Computed values

Q: What does HSE give for a zirconium–nitrogen defect pair (Zr_Al–N_i) in 2H-AlN (lowest-energy structure taken separately for each charge) (remark: it may have changed its form; not checked against measurements)?
A: The defect level E(+1/0) − Ev, hydrostatic strain with ΔV/V₀ = -1.5% is 1.852 eV and the CTL (+1/0) referenced to the valence band edge, -2% in-plane biaxial strain on (001) is 2.121 eV.

Q: What does r2SCAN+rVV10 with HSE06 band edges give for manganese in an interstitial position (Mn_i) in zinc-blende GaSb (remark: an unsure finite-size correction; a lower state may be missing)?
A: The ZPL (h⁺ capture at q = +1) is 0.44 eV, the reorganisation energy λ for hole capture by a centre of charge +1 is 0.14 eV, the mean energy of the phonons coupled to hole capture by a centre of charge +1 is 21 meV, the lower bound on the HR factor for hole capture at charge +1 is 6.9, the ΔEb (classical, nonradiative hole capture, q = +1) is 0.16 eV and the PL band width W(300 K) for hole capture by the +1 state is 0.21 eV.

Task: estimate the GGA-PBEsol result for Cl diffusion along the Σ3 (112)[1-10] symmetric tilt grain boundary in fcc Rh (remark: the same calculation in r2SCAN missed its lab check).
Answer: energy of substitutional Cl relative to the lowest-energy Cl configuration there 0.00 eV, ΔE(Cl_Rh–V_Rh) vs. the lowest-energy Cl configuration there 0.90 eV and energy difference between the Cl interstitial or interstitialcy and the most stable state of Cl there 0.96 eV

Task: estimate the r²SCAN result for an O atom (bonded to 1 In and 2 Ga; 3.29 Å from the defect) at an O vacancy holding one H (charge +1; as H on metal; the missing O was bonded to 1 In and 2 Ga; nearest metals Ga at 1.7 Å, Ga at 1.8 Å, In at 2.6 Å, Ga at 3.3 Å and In at 3.7 Å) in indium gallium oxide (amorphous, 1 In per 5 Ga) (remark: such values missed their lab check; a learned potential made the glass).
Answer: C_Q(¹⁷O) 6.15 MHz and η (EFG) 0.41

Q: What does optB88-vdW on rev-vdW-DF2 geometries give for an ordered monolayer of the phosphonic acid C4H11O3P (R-PO(OH)2 → RPO3H* + H*, R = butyl, H* on a surface anion) on adsorbate-free rutile-type SnO2(110) (3.11 molecules/nm², 2 per cell) (remark: this kind of calculation missed its lab check; sensitive to the slab's thickness; such changes were mostly too negative; a proton has passed between the heads, so the equation gives their average form)?
A: The work function change upon coating (vacuum level shift, no band bending) is -1.58 eV.

Task: estimate the r2SCAN+rVV10 + spin-orbit coupling result for substitutional Lu on the W site in freestanding 2H-WSe2 monolayer (remark: such values missed their lab check).
Answer: (+1/0) defect level above the top of the valence band -0.29 eV, (+1/0) defect level below the bottom of the conduction band 1.71 eV, vacuum-aligned ε(+1/0) -5.38 eV, (0/−1) defect level above the top of the valence band 0.54 eV, (0/−1) defect level below the bottom of the conduction band 0.87 eV and vacuum-aligned ε(0/-1) -4.54 eV

Task: estimate the rev-vdW-DF2 result for breakdown of SiCl2N(CH3)2 already adsorbed on Si/Ti-terminated Ti5Si3(0001) into N(CH3)2* and SiCl2* (remark: the program warned about an electronic state).
Answer: N-Si separation at the saddle point for the dissociating bond 3.04 Å, magnitude of the imaginary vibrational wavenumber at the saddle point, slab kept rigid 83 1/cm, net Bader charge on the adsorbate in the activated complex -1.24 e and ZPE(TS) − ZPE(reactant state) -0.08 eV

Q: What does RPBE give for a 3-atom Sn cluster on Ir(111) (unreacted with the surface) (remark: the same calculation in r2SCAN+rVV10 missed its lab check)?
A: The energy difference between heaped or upright and flat-lying structures (former minus latter) is 2.17 eV.